Computed values

formula, symmetry, functional, remark, formation energy [eV/atom]
EuPtGe3, I4mm, GGA-PBEsol, -, -0.7
tetragonal AlLa2O6Sc, "P4/mmm, tetragonal", GGA-PBE, doubtful: it includes the strain energy of another functional's geometry, -3.4